Simulation summary

With r²SCAN+rVV10//rev-vdW-DF2, we obtain for Co(CH<sub>2</sub>CHCH<sub>2</sub>)(CO)<sub>3</sub> on CoSi<sub>2</sub>(111) with Si termination and an Co precoverage of 6.1 per nm² (1.49 nm² cell) (remark: the same calculation in rev-vdW-DF2 missed its lab check on clean surfaces; a bond is so stretched that an adsorbate may be little more than its pieces; may include the slab's own magnetism; it binds differently on the clean surface) an adsorption energy difference from the bare surface (positive if weaker) of -2.37 eV.

Calculations on an isolated Co adatom on Co-doped Ta(110) (25% substitution in the first layer) with RPBE (remark: not checked against measurements; it's partly embedded in the top layer; functionals disagree on its spin; the slab's magnetism may be an artefact; the added element's arrangement is assumed) yield a lowest hopping diffusion barrier of 1.019 eV and an exchange diffusion barrier with a surface atom of 0.024 eV.

Calculations on a defect pair of a vacancy on the Ga sublattice and C replacing As in cubic gallium monoarsenide (net spin 1 μB at charge -1 and 2 μB at charge -2, in a metastable form at charge -1) with HISS (remark: may be a broken-symmetry spin state; the pair isn't bound at some charges; from an extrapolated curve; such values missed their lab check) yield an E(q = -1, R<sub>eq</sub> of q = -2) − E(q = -1, R<sub>eq</sub> of q = -1) of 0.28 eV and a Huang–Rhys factor in charge state -1, starting from the geometry of charge state -2 of 23.

Calculations on MoI<sub>4</sub>* dissociation to MoI<sub>3</sub>* + I* on B/Mo(110) with 23.2 B atoms/nm² (1.12 nm² cell) with RPBE//rev-vdW-DF2 (remark: the saddle is mainly another motion than the bond's breaking) yield an activation energy from the adsorbed reactant of 0.07 eV and a transition-state energy relative to the gas-phase reactant of -1.97 eV.

With rev-vdW-DF2 on r²SCAN+rVV10 geometries, we obtain for a single Bi atom on free-standing graphene with a four-atom hole made by removing one C and the three atoms bonded to it, whose 6 rim atoms each carry one H (remark: the same calculation in r2SCAN+rVV10 missed its lab check) a binding strength at the deepest site, measured from the isolated atom (positive if bound) of 0.62 eV and an energy of the lowest-energy site referenced to the adatom on the pristine sheet of -0.44 eV.

With DFT (r2SCAN), we obtain for Co_Ru substitutional defect at the coincidence-site interface of RuAl(110) and cubic (3C) SiC(111) with Si termination (substituting for Ru 3.4 Å from the interface plane, one solute atom per 1.64 nm², matched at 13:20 surface cells, rotated by 16.1°, SiC strained by 0.8% and -1.3%) (remark: not checked against measurements; an idealized interface, with no sites tried inside the SiC) an impurity segregation energy with respect to a substitutional lattice site in bulk RuAl (negative if bound) of -0.15 eV.

With harmonic transition-state theory on r²SCAN+rVV10//rev-vdW-DF2, we obtain for the surface step Al(CH<sub>3</sub>)<sub>3</sub>Cl* + TiCl<sub>3</sub>* → Al(CH<sub>3</sub>)<sub>2</sub>Cl* + Ti(CH<sub>3</sub>)Cl<sub>3</sub>* on the aluminum-terminated (110) face of Al<sub>3</sub>Ti (remark: the same calculation in rev-vdW-DF2 missed its lab check on barriers; may include the slab's own magnetism; the path's real top is probably higher; only an estimate, as no saddle converged) a log10 of the forward rate constant in s⁻¹ at 200 °C, per site at unit coverages of 11.2, a log10 of the forward rate constant in s⁻¹ at 300 °C, per site at unit coverages of 11.4 and a log10 of the forward rate constant in s⁻¹ at 400 °C, per site at unit coverages of 11.5.

With DFT (PBEsol), we obtain for interstitial O at the coincidence interface of Al-terminated θ-CuAl2(001) with O-terminated α-quartz SiO2(0001) (one solute atom per 1.08 nm², matched at 3:5 surface cells, rotated by 15°, SiO2 strained by 3.5% and -0.4%) (remark: the same calculation in r2SCAN missed its lab check; an idealized interface, with no sites tried inside the SiO2; the partner has distorted; the conductor would break within itself first; the fracture surfaces are metastable; the bare oxygen-rich face may have a lower form) a Rice-Wang embrittlement energy per solute atom, signed negative for embrittlers and positive for cohesion enhancers, solute ending up on the CuAl<sub>2</sub> fracture surface of 0.29 eV.

Calculations on an O atom (neighbours Zn at 1.92 Å (which has 4 O), Zn at 1.95 Å (4 O), Zn at 1.96 Å (4 O), Zn at 2.01 Å (4 O)) in a-In-Zn-O (cation ratio In:Zn = 1:2) (defect-free, quenched sample 2, 1 eV broadening, energy scale calibrated to ZnO's measured peak) with r²SCAN with a full core hole (remark: such values missed their lab check; a learned potential made the glass) yield an O K-edge XANES onset energy at σ = 0.25 Mb of 532.22 eV, an O K-edge XAS intensity-weighted average energy (IWAE, 528–548 eV) of 538.76 eV, a X-ray absorption peak energy E<sub>p</sub> (O K edge, 1st of 4 peaks) of 534.6 eV, an O K-edge XAS peak position (peak 2 of 4) of 537.5 eV, an O K-edge absorption peak energy (3rd of 4 peaks) of 542.2 eV and an O K-edge XAS peak position (4th of 4 peaks) of 546.5 eV.

With DFT (r2SCAN), we obtain for BAs (F-43m) with Zn on 1.56% of the B sites (5.7×10²⁰ cm⁻³) (periodic array of neutral dopants, at the undoped r2SCAN lattice, no spin-orbit coupling) (remark: not checked against measurements) a free holes per dopant of 1.

With LAK on r²SCAN geometries, we obtain for an In atom (bonded to 5 O; 3.63 Å from the defect) at an O vacancy holding one H (charge +1; as H on metal; the missing O was bonded to 2 In and 1 Ga; nearest metals Ga at 1.9 Å, In at 2.1 Å, In at 2.2 Å, In at 3.4 Å and In at 3.6 Å) in a-In-Ga-O (cation ratio In:Ga = 2:1) (remark: such values missed their lab check, which had only other elements; a learned potential made the glass) a C_Q(¹¹⁵In) of 306 MHz.

With LAK on r²SCAN geometries, we obtain for an O atom (bonded to 4 In; 3.45 Å from the defect) at an O vacancy holding two H (charge 0; as two H on metals; the missing O was bonded to 3 In; nearest metals In at 2.0 Å, In at 2.3 Å, In at 2.5 Å, Zn at 2.9 Å and In at 3.4 Å) in amorphous In-Zn oxide (In:Zn = 5:1) (remark: such values missed their lab check; a learned potential made the glass) a ¹⁷O quadrupolar coupling constant C_Q of 1.65 MHz.

Calculations on a defect pair of Zn replacing Ga and As replacing N in hexagonal gallium mononitride (charge 0, spin 1/2, about Cs symmetry, nucleus: As with 3 Ga at 2.28 to 2.29 Å and 1 Zn at 2.37 Å, part of the defect and with the most spin) with r²SCAN on HSE06 geometries (remark: the isotropic part lacks core polarization; in a test radical the isotropic part was over 25% off the all-electron value) yield a ⁷⁵As isotropic hyperfine coupling constant a<sub>iso</sub> of 90.6 MHz and a ⁷⁵As anisotropic HFCC (A∥ − A<sub>iso</sub>)/2 of 180 MHz.

With RPBE, we obtain for Al 5-atom cluster supported on TiN(111) with a complete F layer occupying the next layer of N sites (unreacted with the surface) (remark: the same calculation in r2SCAN+rVV10 missed its lab check; a lower flat form between the capping groups may have been missed; a larger cell may hold a lower, longer shape; rests on an intact structure that is metastable against reacting with the surface; an idealized termination) an energy change on going from the flat-lying to the heaped or upright form of -0.03 eV.

With r²SCAN-D4//rev-vdW-DF2, we obtain for solid Ir(cod)(C5H5) (molecular crystal, space group P21/c, 4 formula units per primitive cell, hypothetical packing copied from the Co analogue) (remark: the same calculation in rev-vdW-DF2 missed its lab check on differences between like compounds) an enthalpy of sublimation at 298 K of 92.6 kJ/mol.

Calculations on the reaction CH3CH(CH3)OH* → CH3CH(CH2)OH* + H* on Ru(0001) precovered with 2.9 PF3 per nm² (1.02 nm² cell) with optB88-vdW//rev-vdW-DF2 (remark: the same calculation in rev-vdW-DF2 missed its lab check on clean surfaces' barriers; any barrier to entering the layer is left out) yield a transition-state energy relative to the gas-phase reactant of -0.52 eV.

With HISS, we obtain for V_O + H near the interface of amorphous Al<sub>2</sub>O<sub>3</sub> on beta-Ga<sub>2</sub>O<sub>3</sub>(-201) (6.0 Å into the β-Ga2O3 from interface 1) (remark: one site in one model; not checked against measurements) an E<sub>b</sub>(H) at constant q = +1 (vs. free H atom, E<sub>b</sub> > 0 means bound) of 3.64 eV and a binding energy (positive if bound) relative to a free H atom (Fermi level at the CBM of β-Ga2O3) of 1.89 eV.

With PBE0-D3(BJ)/SMD//B3LYP-D4 with 12 explicit outer waters, we obtain for the binding of C<sub>10</sub>H<sub>12</sub>N<sub>2</sub>O<sub>8</sub>⁴⁻ to [Mn(H<sub>2</sub>O)<sub>6</sub>]²⁺ in water to give [Mn(C<sub>10</sub>H<sub>12</sub>N<sub>2</sub>O<sub>8</sub>)(H<sub>2</sub>O)]²⁻ and 5 H<sub>2</sub>O (ligand, in any protonation state: ethylenediaminetetraacetate) (remark: the same calculation in ωB97M-V/SMD missed its lab check; the method's mean absolute error on like measurements is 3.3 log units) a base-10 logarithm of the binding constant K at 25 °C of 31.0.

Calculations on the elementary step Ta((CH<sub>3</sub>)<sub>3</sub>CNH<sub>2</sub>)(NH)* → Ta(NH)* + (CH<sub>3</sub>)<sub>3</sub>CNH<sub>2</sub>* over ε-TaN(10-11) with N termination with harmonic transition-state theory on rev-vdW-DF2 (remark: this method missed its lab check on barriers) yield a base-10 logarithm of the forward reaction rate constant in s⁻¹ at 200 °C of 0.9, a base-10 logarithm of the forward reaction rate constant in s⁻¹ at 300 °C of 3.2, a base-10 logarithm of the forward reaction rate constant in s⁻¹ at 400 °C of 4.7 and a log10(k<sub>rev</sub>/s⁻¹) at 300 °C, per site at unit coverages of 1.4.

With DFT (r2SCAN), we obtain for an interstitial Rh atom in Ta<sub>2</sub>AlC (P6<sub>3</sub>/mmc, No. 194) (remark: not checked against measurements) a Rh defect formation energy (reference: elemental bulk Rh) of 0.21 eV.

Calculations on a defect pair of Si replacing Al and Mg replacing Al in theta-aluminum(III) oxide (in its lowest form at each charge) with DD-r²SCAN (remark: the supercell may bias an open shell's anisotropy; not checked against measurements) yield a dE_f/dε_∥ ((001) biaxial strain, tension positive, charge state +1, E<sub>F</sub> = E<sub>VBM</sub>) of -112 meV/% and a strain derivative of the defect formation energy under uniaxial tension along [100], charge state +1, Fermi level at the VBM of -37 meV/%.

Calculations on the etch reaction AgCl(s) + CH3OH(g) → Ag(OCH3)(g) + HCl(g) of bulk AgCl (Fm-3m) with r²SCAN+rVV10 yield an overall reaction energy per removed atom of 4.04 eV.

With rev-vdW-DF2 with HSE06 band edges, we obtain for Sc replacing Li in ferroelectric lithium metaniobate (R3c, No. 161) (with the pure elements as reservoirs) (remark: not checked against measurements) a midgap formation energy of -4.64 eV and a stable charge state q at midgap E<sub>F</sub> of 2 e.

With ωB97M-V/C-PCM//B3LYP-D4, we obtain for oxidation in aqueous solution of the Si-Si bond in SiF-Si at a corner atom of a ten-silicon-atom cage capped with H, mimicking a (111) face, by HO<sub>2</sub>⁻ ions (3 further explicit waters, etchant at 1 mol/L, multistep oxidation) (remark: this method missed its lab check) an effective activation Gibbs energy at 25 °C (maximum rise above the lowest preceding minimum, reactants and off-path minima included) of 56.2 kJ/mol and a log10 k (Eyring, per bond, k in s⁻¹, 25 °C, 1 M etchant) of 2.9.

Calculations on a gain peak (mostly the O-H stretch of weakly hydrogen-bonded OH bonded to Si) in the infrared difference spectrum (after less before, reacting groups only, field normal to the surface, 20 cm-1 line width) of the step Al-O-H* + HfCl4 → Al-O-HfCl3* + HCl (earlier: AlMe3 monomer binds at O-H and loses Me as CH4, then H2O replaces the grafted group's Me with OH, releasing CH4 (twice)) on α-cristobalite SiO2(101) with 4.9 single silanols per nm² (1.6 nm² cell) with r²SCAN+rVV10 (remark: such values missed their lab check in r2SCAN+rVV10; the product may have lower forms) yield a harmonic vibrational wavenumber ν̃ of 3760 1/cm.

Calculations on Au on Si's site next to interstitial C in diamond cubic Si (Fd-3m) (net spin 1 μB at charge 0 and 0 μB at charge -1) with DFT (r2SCAN) (remark: the spin is unsure; the same atoms are lower as another defect; may be a broken-symmetry spin state; other motions may carry the capture; such barriers missed their lab check, and real ones can be far lower) yield an E<sub>b</sub> (Marcus), hole capture, q = -1 of 0.48 eV.

Calculations on a Si vacancy near the Si<sub>3</sub>N<sub>4</sub>/Si(001) interface (5.4 Å into the Si from interface 1, at a site bonded to 4 Si) with hybrid DFT (HSE06) (remark: one site in one model; this method missed its lab check) yield an optical (vertical) transition level ε<sub>opt</sub>(0→-1) above the valence band edge of Si of 1.22 eV, a structural relaxation energy after vertical charging, q = 0 to q = -1 of 0.26 eV, an optical (vertical) transition level ε<sub>opt</sub>(-1→0) above the valence band edge of Si of 0.70 eV, a structural relaxation energy after vertical charging, q = -1 to q = 0 of 0.26 eV and a ΔQ (0/-1) of 2.9 amu^½ Å.

Calculations on LuAlSi (Cmcm, No. 63) with hybrid DFT (HSE06) (remark: not checked against measurements) yield an A<sub>FS</sub> (sum of spin-up and spin-down) of 16.4 Å⁻², a Fermi velocity averaged over the Fermi surface of 8.73 ×10⁵ m/s and an electronic density of states at the Fermi energy, N(E<sub>F</sub>) of 0.230 states/(eV atom).

With PW6B95-D3(BJ)//ωB97X-D3(BJ), we obtain for the gas-phase oxygen transfer Cu(hfac) + N2O → CuO(hfac) + N2 (hfac: hexafluoroacetylacetonate) (remark: the same calculation in ωB97M-V missed its lab check on activation energies; spin-contaminated; part of the path wasn't followed, so the barrier may be higher; a far lower saddle may exist) a singlet TS enthalpy relative to isolated reactants (T = 298 K) of 90.4 kJ/mol.

With hybrid DFT (HSE06), we obtain for Cl at an interstitial site in amorphous InGaZnO<sub>4</sub> formed by cooling at 270 K/ps (remark: a learned potential made the glass; not checked against measurements; a lower hop is often missed; one hop doesn't show how mobile it is) a site-to-site standard deviation of the lowest single-hop migration barrier of Cl in charge state -1 of 0.51 eV.

Calculations on the gas-phase conversion of SiCl(CH<sub>3</sub>)<sub>3</sub> to SiCl(CH<sub>3</sub>)<sub>2</sub>(SCH<sub>3</sub>) via protonolysis by CH<sub>3</sub>SH with release of CH<sub>4</sub> with transition-state theory with Eckart tunneling on PBE0-D3(BJ)//ωB97X-D3(BJ) (remark: the same calculation in ωB97M-V missed its lab check on rates) yield a decadic logarithm of the reaction rate constant in cm³ per molecule per second at 100 °C in the high-pressure limit of -41.9, a decadic logarithm of the reaction rate constant in cm³ per molecule per second at 200 °C in the high-pressure limit of -36.1, a decadic logarithm of the reaction rate constant in cm³ per molecule per second at 300 °C in the high-pressure limit of -32.4 and a decadic logarithm of the reaction rate constant in cm³ per molecule per second at 400 °C in the high-pressure limit of -29.7.

With transition-state theory with Eckart tunneling on PBE0-D3(BJ)//ωB97X-D3(BJ), we obtain for the gas-phase oxygen atom transfer reaction Mo(CH<sub>2</sub>CHCHCH<sub>2</sub>)<sub>2</sub> + N<sub>2</sub>O → MoO(CH<sub>2</sub>CHCHCH<sub>2</sub>)<sub>2</sub> + N<sub>2</sub> (remark: the same calculation in ωB97M-V missed its lab check on rates; needs a change of spin, so may be far slower; overstated, as the saddle lies below the reactants; a far lower saddle may exist) a log10 of the triplet-channel high-pressure limiting rate coefficient in cm³ molecule⁻¹ s⁻¹ at 100 °C of -10.6, a log10 of the triplet-channel high-pressure limiting rate coefficient in cm³ molecule⁻¹ s⁻¹ at 200 °C of -11.2, a log10 of the triplet-channel high-pressure limiting rate coefficient in cm³ molecule⁻¹ s⁻¹ at 300 °C of -11.6 and a log10 of the triplet-channel high-pressure limiting rate coefficient in cm³ molecule⁻¹ s⁻¹ at 400 °C of -11.8.